rVV10 run on monoclinic TiWZr2Te8 (space group #12), 2D sheet, 2 layers finished: N(E) within ~0.2 eV of EF = 0.624 states/eV per atom
GGA-PBEsol run on tetragonal Al2Ir3Mo (space group #123) finished: N(E) within ~0.2 eV of EF = 0.309 states/eV per atom
GGA-PBEsol run on (100)-oriented tetragonal Cu2Pd5Ti surface (space group #139), 3.9 Å film (remark: doubtful) finished: N(E) within ~0.2 eV of EF = 0.296 states/eV per atom
HSE run on (100)-oriented tetragonal NiMnYGe2 surface (space group #119), 6.0 Å film finished: N(E) within ~0.2 eV of EF = 0.344 states/eV per atom, largest atomic spin magnetic moment = 4.256 μB
GGA-PBEsol run on W2Mo, (101) film, about 12 Å thick ({310} on the underlying cubic axes) finished: N(E) within ~0.2 eV of EF = 0.767 states/eV per atom
r²SCAN run on (11-20)-oriented hexagonal SnRh2Mg4Ge surface (space group #187), 6.6 Å film finished: N(E) within ~0.2 eV of EF = 0.519 states/eV per atom
TM run on AlGa2Pd2, slab model of the (10-10) surface, about 11 Å thick (on the ordered crystal's own axes), with Tl for the outermost Ga finished: N(E) within ~0.2 eV of EF = 0.418 states/eV per atom
r²SCAN-L run on tetragonal NiRh4 (space group #87) finished: N(E) within ~0.2 eV of EF = 1.536 states/eV per atom
HSE run on orthorhombic Co2LaAsN (space group #63) finished: N(E) within ~0.2 eV of EF = 0.295 states/eV per atom, electron spin polarization in an energy window around EF = -33.89 %, largest atomic spin magnetic moment = 1.970 μB
HISS run on monoclinic Al2In4Sr3 (space group #12) finished: N(E) within ~0.2 eV of EF = 0.314 states/eV per atom
r²SCAN+SOC run on (101)-oriented tetragonal In4AgAu surface (space group #123), 7.6 Å film finished: N(E) within ~0.2 eV of EF = 0.458 states/eV per atom
DFT-LDA run on (001)-oriented tetragonal Ti5Se4 surface (space group #87), 6.9 Å film finished: N(E) within ~0.2 eV of EF = 1.166 states/eV per atom
r²SCAN+SOC run on monoclinic BiAuPtBaSb (space group #11) finished: N(E) within ~0.2 eV of EF = 0.324 states/eV per atom
HISS run on TaFePt2 (space group I4/mmm), (100) surface, 7.7 Å film finished: N(E) within ~0.2 eV of EF = 0.398 states/eV per atom, electron spin polarization in an energy window around EF = -30.91 %, largest atomic spin magnetic moment = 3.657 μB
r²SCAN run on ZnCo2Si, slab model of the (110) surface, about 11 Å thick (on the ordered crystal's own axes), with Ir for the outermost Co finished: N(E) within ~0.2 eV of EF = 0.494 states/eV per atom
HSEsol run on (100)-oriented tetragonal CuAuYSi2 surface (space group #119), 10.1 Å film finished: N(E) within ~0.2 eV of EF = 0.277 states/eV per atom